Q: What does B2GP-PLYP-D3(BJ)//ωB97X-D3(BJ) give for the gas-phase dissociation ScCp2(SH) → ScCp2 + SH (remark: not checked against measurements)?
A: The bond dissociation energy (BDE) at 0 K is 4.01 eV.

Task: estimate the PBE0-D3(BJ)//ωB97X-D3(BJ) result for the gas-phase dissociation Hf(OMe)4(py) → Hf(OMe)3(py) + OCH3 (py: pyridine) (remark: not checked against measurements).
Answer: bond dissociation energy (BDE) at 0 K 4.03 eV

Q: What does CCSD(T)//ωB97X-D3(BJ) give for the gas-phase dissociation ZrCl2(NEtMe) → ZrCl(NEtMe) + Cl (remark: not checked against measurements; a ground state's spin is unsure)?
A: The bond dissociation energy (BDE) at 0 K is 5.46 eV.

Task: estimate the PBE0-D3(BJ)//ωB97X-D3(BJ) result for the gas-phase dissociation AsH(NEtMe)2 → AsH(NEtMe) + NEtMe (remark: not checked against measurements).
Answer: bond dissociation energy (BDE) at 0 K 2.15 eV

Task: estimate the CCSD(T)//ωB97X-D3(BJ) result for the gas-phase dissociation GeCl3(NMe2) → GeCl2(NMe2) + Cl (remark: not checked against measurements).
Answer: bond dissociation energy (BDE) at 0 K 3.84 eV

Q: What does B2GP-PLYP-D3(BJ)//ωB97X-D3(BJ) give for the gas-phase dissociation Co(CO)2(NO)(NMe3) → Co(CO)2(NO) + NMe3 (remark: not checked against measurements)?
A: The bond dissociation energy (BDE) at 0 K is 1.25 eV.

Q: What does CCSD(T)//ωB97X-D3(BJ) give for the gas-phase dissociation Al(NMe2)3 → Al(NMe2)2 + NMe2 (remark: not checked against measurements)?
A: The bond dissociation energy (BDE) at 0 K is 4.02 eV.

Task: estimate the ωB97M-V//ωB97X-D3(BJ) result for the gas-phase dissociation Ni(OH)(dmap) → Ni(dmap) + OH (dmap: 1-dimethylamino-2-propoxo) (remark: not checked against measurements).
Answer: bond dissociation energy (BDE) at 0 K 4.14 eV

Task: estimate the r2SCAN-D4//ωB97X-D3(BJ) result for the gas-phase dissociation Cu(Me-amd)2 → Cu(Me-amd) + Me-amd (Me-amd: N,N'-dimethylacetamidinato) (remark: not checked against measurements).
Answer: bond dissociation energy (BDE) at 0 K 3.07 eV

Task: estimate the CCSD(T)//ωB97X-D3(BJ) result for the vapor-phase elimination of atomic Cl from TaFCl4 to give TaFCl3 (remark: not checked against measurements).
Answer: bond dissociation energy (BDE) at 0 K 3.82 eV

Task: estimate the PBE0-D3(BJ)//ωB97X-D3(BJ) result for the gas-phase dissociation Zr(tBu)(OMe)3 → Zr(OMe)3 + tBu (remark: not checked against measurements).
Answer: bond dissociation energy (BDE) at 0 K 2.45 eV

Task: estimate the ωB97M-V//ωB97X-D3(BJ) result for the gas-phase dissociation SeMe(NiPr2) → SeMe + NiPr2 (remark: not checked against measurements).
Answer: bond dissociation energy (BDE) at 0 K 1.94 eV

Q: What does CCSD(T)//ωB97X-D3(BJ) give for the gas-phase dissociation As(OEt)3 → As(OEt)2 + OEt (remark: not checked against measurements; a structure keeps a stray imaginary mode)?
A: The bond dissociation energy (BDE) at 0 K is 3.44 eV.

Q: What does CCSD(T)//ωB97X-D3(BJ) give for the gas-phase dissociation TaCl3Br2 → TaCl3Br + Br (remark: not checked against measurements)?
A: The bond dissociation energy (BDE) at 0 K is 2.89 eV.

Task: estimate the CCSD(T)//ωB97X-D3(BJ) result for the gas-phase dissociation SiCl3(OtBu) → SiCl3 + OtBu (remark: not checked against measurements).
Answer: bond dissociation energy (BDE) at 0 K 5.21 eV

Q: What does B2GP-PLYP-D3(BJ)//ωB97X-D3(BJ) give for the gas-phase dissociation La(SiMe3)Cl2 → LaCl2 + SiMe3 (remark: not checked against measurements)?
A: The bond dissociation energy (BDE) at 0 K is 2.37 eV.